Simulation summary

L12 TiIr₃ / DFT (r2SCAN) / lowest optical phonon frequency at Γ (imaginary shown as negative) 129.7 cm⁻¹ / electron-phonon coupling strength λ 0.436 / electronic MFP λe (T = 300 K) 7.532 nm
CuAuSn (space group I4mm) / HISS / lowest optical phonon frequency at Γ (imaginary shown as negative) 77.06 cm⁻¹
AgHSe (space group Aem2, no. 39), +3% biaxial strain in the (100) plane / rVV10 / lowest optical phonon frequency at Γ (imaginary shown as negative) 47.05 cm⁻¹
MoPAs (space group Cmc2₁, no. 36), -2.25% biaxial strain in the (001) plane, other dimensions held / DFT (PBEsol) / lowest optical phonon frequency at Γ (imaginary shown as negative) 152.0 cm⁻¹
SiGe₅Sb₈ (space group Cc, no. 9) / PET-MAD-S 1.6 (machine-learned potential) / lowest optical phonon frequency at Γ (imaginary shown as negative) 22.42 cm⁻¹
InGaSe₂ (space group R3m, no. 160) / DFT (r2SCAN) / lowest optical phonon frequency at Γ (imaginary shown as negative) 45.23 cm⁻¹
La₂BiO₂ (space group I4/mmm, no. 139), +1.12% shear strain between [001] and [100] / PET-OMAD-S (machine-learned potential) / lowest optical phonon frequency at Γ (imaginary shown as negative) 45.58 cm⁻¹
YMnPb (space group P6₃/mmc, no. 194), on the lattice of ScMnPb / HISS (remark: doubtful) / lowest optical phonon frequency at Γ (imaginary shown as negative) 69.01 cm⁻¹
Na2MoO2S2 (space group C2/c) / DFT (PBEsol) / lowest optical phonon frequency at Γ (imaginary shown as negative) 18.35 cm⁻¹
Ta₄ZrNbW₂Co₄ (space group Amm2, no. 38), +1.5% biaxial strain in the (001) plane, other dimensions held / PET-OMAD-S (machine-learned potential) / lowest optical phonon frequency at Γ (imaginary shown as negative) 76.55 cm⁻¹
In₅AlAs₆ (space group P3m1, no. 156), -2.25% uniaxial strain along [1-100], other dimensions held / PET-MAD-S 1.6+D3(BJ) (machine-learned potential) / lowest optical phonon frequency at Γ (imaginary shown as negative) 28.16 cm⁻¹
HfZr₃Nb₄N₄ (space group I4mm, no. 107) / DFT (PBEsol) / lowest optical phonon frequency at Γ (imaginary shown as negative) 123.3 cm⁻¹